{"formula": "low-density a-InGaZnO4 (ρ = 5.53 g/cm³)", "case": "In atom (neighbours O at 2.05, 2.07, 2.08, 2.15 and 2.44 Å; nearest metal Zn at 3.00 Å; 4.94 Å from the defect) at an O vacancy (charge +1; the missing O was bonded to 1 In, 1 Ga and 1 Zn; nearest metals Ga at 1.7 Å, Zn at 1.9 Å, In at 2.3 Å, Ga at 2.8 Å and Ga at 3.3 Å)", "xc": "LAK on r2SCAN geometries", "remark": "not checked against measurements; a learned potential made the glass; the isotropic part lacks core polarization; this form is never the stable one in HSE06", "¹¹⁵In hyperfine tensor average (A_xx + A_yy + A_zz)/3 [MHz]": 73.2, "¹¹⁵In hyperfine coupling tensor principal component (smallest in magnitude) [MHz]": 68.2, "principal ¹¹⁵In hyperfine coupling constant of intermediate magnitude [MHz]": 68.7, "strongest principal hyperfine coupling to the indium-115 nucleus [MHz]": 82.7}